Calculated properties

HSE03 run on 2H-tantalum diselenide, Sn_Se, 1 in every 16 substituted (remark: doubtful: the cells may differ in a second way, such as a distortion that only some of them made, so their differences needn't come from the stated change) finished: density of states within about 0.4 eV of the Fermi energy = 0.464 states/eV per atom
HSE06 run on Sc₃RhAu₂ (#123) finished: density of states within about 0.4 eV of the Fermi energy = 0.456 states/eV per atom
vdW-DF3-opt2 run on L12 AuCu₃ (#221) finished: density of states within about 0.4 eV of the Fermi energy = 0.292 states/eV per atom
r2SCAN run on Zr₃N₂ (#167), neutral v_Zr, 30-atom supercell finished: density of states within about 0.4 eV of the Fermi energy = 0.498 states/eV per atom